DFT results

formula	space group	case	method	remark	result
NNbTa	No. 129	-	DFT-PBEsol	-	volume 12.9 Å³ per atom
BCaPd3	No. 221	-	DFT-PBEsol	-	density 8.061 g/cm³; mean distance to the nearest neighbour 2.296 Å; lattice constant a 4.240 Å; mean distance from the Ca site to its 12 nearest neighbours 2.998 Å
Al3Cd2Rh	No. 166	P = 10 GPa	PET-OMat-S (machine-learned potential)	-	elastic constant C44 59.50 GPa; Poisson's ratio (Hill average) 0.332; longitudinal speed of sound in a polycrystal 5.412 km/s; transverse speed of sound in a polycrystal 2.716 km/s; elastic Debye temperature 360.1 K
LaO8Ta2Y	No. 5	-	MACE-MPA-0 (machine-learned potential)	-	shear modulus (Hill average) 61.18 GPa; Young's modulus (Hill average) 159.9 GPa; Poisson's ratio (Hill average) 0.307; longitudinal speed of sound in a polycrystal 5.433 km/s; transverse speed of sound in a polycrystal 2.867 km/s; elastic Debye temperature 402.3 K
BiBr6CsGe	No. 149	-	mBEEF	-	volume 41.7 Å³ per atom
C6N6Te3	No. 11	same cell size and shape as C6N6Se3	HSE06+D3(BJ)	doubtful: the k-points may have missed a band edge, or a crossing of bands	calculated band gap 0.68 eV
MgBeZn4Se6	P3m1	-	DFT-r2SCAN	-	mean electron effective mass 0.16 electron masses
Au2Ca	No. 191	-	DFT-r2SCAN	-	elastic constant C33 62.81 GPa; elastic constant C44 19.86 GPa; Poisson's ratio (Hill average) 0.388; longitudinal speed of sound in a polycrystal 2.902 km/s; transverse speed of sound in a polycrystal 1.241 km/s; elastic Debye temperature 147.7 K
Mo3Fe	Pm-3n	on the lattice of V3Fe	DFT-r2SCAN	doubtful: two programs disagree under PBEsol	largest spin moment on one atom 2.005 μB
O5Pb2Ti2	No. 123	-	HSE12s	-	elastic constant C33 80.19 GPa; elastic constant C44 24.59 GPa; Poisson's ratio (Hill average) 0.302; longitudinal speed of sound in a polycrystal 4.674 km/s; transverse speed of sound in a polycrystal 2.488 km/s; elastic Debye temperature 345.1 K
Co2Fe5Ni	No. 131	-	PBEsol+DMFT	-	largest lasting moment of a d shell in the paramagnet 2.185 μB; largest instantaneous moment of a d shell 2.544 μB
Ag2Ba	No. 191	-	PET-OMat-S (machine-learned potential)	-	elastic constant C44 16.74 GPa; Poisson's ratio (Hill average) 0.306; longitudinal speed of sound in a polycrystal 2.786 km/s; transverse speed of sound in a polycrystal 1.472 km/s; elastic Debye temperature 156.4 K